First-principles data

| Compound | Symmetry | Case | Method | Result |
|---|---|---|---|---|
| Tl2BeGeTe4 | I-42m | - | HSE06 hybrid DFT | computed least direct gap 0.91 eV; computed band gap with spin-orbit coupling 0.66 eV |
| VMo2O6 | P42/mnm | (101) surface | r2SCAN meta-GGA | work function 5.45 eV |